glassy silicon strontium oxynitride (Sr/(Si+Sr) = 0.14, N/(N+O) = 0.71)
functional: r²SCAN with HSE06's shift
remark: a learned potential made the glass
calculated Tauc optical gap: 4.748 eV
index of refraction (n) for 633 nm light: 1.892

glassy In$_{0.7}$W$_{0.16}$Zn$_{0.14}$O$_{1.67}$
functional: r²SCAN with HSE06's shift
remark: a learned potential made the glass
calculated Tauc optical gap: 3.164 eV
index of refraction (n) for 633 nm light: 2.119

glassy Al$_{0.74}$B$_{0.26}$O$_{1.5}$
functional: r²SCAN+rVV10
remark: a learned potential made the glass; this method failed its lab check; its conductivities tend to be low
Allen–Feldman thermal conductivity κ$_{AF}$ at T = 100 K: 0.486 W/m-K
Allen–Feldman thermal conductivity κ$_{AF}$ at T = 150 K: 0.759 W/m-K
Allen–Feldman thermal conductivity κ$_{AF}$ at T = 200 K: 0.969 W/m-K
Allen–Feldman thermal conductivity κ$_{AF}$ at T = 250 K: 1.13 W/m-K
Allen–Feldman thermal conductivity κ$_{AF}$ at T = 400 K: 1.39 W/m-K
Allen–Feldman thermal conductivity κ$_{AF}$ at T = 500 K: 1.48 W/m-K

amorphous Hf80La20 oxide
functional: r²SCAN+rVV10
remark: a learned potential made the glass
vibrational specific heat (harmonic, T = 100 K): 0.124 kJ/(kg K)
vibrational specific heat (harmonic, T = 150 K): 0.180 kJ/(kg K)
vibrational specific heat (harmonic, T = 200 K): 0.224 kJ/(kg K)
vibrational specific heat (harmonic, T = 250 K): 0.256 kJ/(kg K)
vibrational specific heat (harmonic, T = 300 K): 0.279 kJ/(kg K)
vibrational specific heat (harmonic, T = 400 K): 0.308 kJ/(kg K)

glassy Si$_{0.15}$As$_{0.05}$Te$_{0.5}$S$_{0.3}$
functional: r²SCAN+rVV10
remark: a learned potential made the glass; the alloy has partly unmixed
vibrational specific heat (harmonic, T = 500 K): 0.294 kJ/(kg K)
vibrational specific heat (harmonic, T = 600 K): 0.298 kJ/(kg K)

glassy Ta$_{0.51}$Ti$_{0.49}$O$_{2.255}$
functional: r²SCAN+rVV10
remark: a learned potential made the glass
vibrational specific heat (harmonic, T = 500 K): 0.469 kJ/(kg K)
vibrational specific heat (harmonic, T = 600 K): 0.487 kJ/(kg K)

amorphous Al2O3, interstitial Ag
functional: HSE06
remark: this method missed its lab check; a learned potential made the glass; only 3 of 6 sites gave a value
σ of the vertical level E − E$_{V}$ over sites, q = +3 → +2: 0.17 eV

glassy Si-N-H-C (33 at.% N, 21 at.% H and 11 at.% C, balance Si, mass density 2.658 g cm⁻³)
functional: r²SCAN+rVV10
remark: a learned potential made the glass
300 K min. thermal conductivity (Cahill-Pohl): 1.6 W/m-K
glass-limit thermal conductivity from Cahill's formula for T ≫ Θ$_{D}$: 2.5 W/m-K
speed of sound (longitudinal): 9.46 km s⁻¹
S-wave velocity: 5.61 km s⁻¹

glassy Si$_{0.14}$Sb$_{0.12}$Te$_{0.252}$Se$_{0.488}$
functional: r²SCAN+D3
remark: a learned potential made the glass
per-atom formation energy: -0.185 eV atom⁻¹

a-Ta0.59Hf0.41O2.29
functional: r²SCAN+rVV10
remark: a learned potential made the glass; this method failed its lab check; its conductivities tend to be low
Allen–Feldman thermal conductivity κ$_{AF}$ at T = 600 K: 0.845 W/m-K

glassy Ag$_{0.18}$Ge$_{0.27}$Te$_{0.3}$Se$_{0.25}$
functional: r²SCAN+rVV10
remark: a learned potential made the glass; its conductivities tend to be high
300 K min. thermal conductivity (Cahill-Pohl): 0.33 W/m-K
glass-limit thermal conductivity from Cahill's formula for T ≫ Θ$_{D}$: 0.33 W/m-K
speed of sound (longitudinal): 2.67 km s⁻¹
S-wave velocity: 1.38 km s⁻¹

glassy Ge$_{0.31}$As$_{0.12}$Te$_{0.47}$Se$_{0.1}$
functional: r²SCAN+rVV10
remark: a learned potential made the glass; this method failed its lab check; its conductivities tend to be low
Allen–Feldman thermal conductivity κ$_{AF}$ at T = 100 K: 0.129 W/m-K
Allen–Feldman thermal conductivity κ$_{AF}$ at T = 150 K: 0.134 W/m-K
Allen–Feldman thermal conductivity κ$_{AF}$ at T = 200 K: 0.137 W/m-K
Allen–Feldman thermal conductivity κ$_{AF}$ at T = 250 K: 0.138 W/m-K
Allen–Feldman thermal conductivity κ$_{AF}$ at T = 400 K: 0.139 W/m-K
Allen–Feldman thermal conductivity κ$_{AF}$ at T = 500 K: 0.139 W/m-K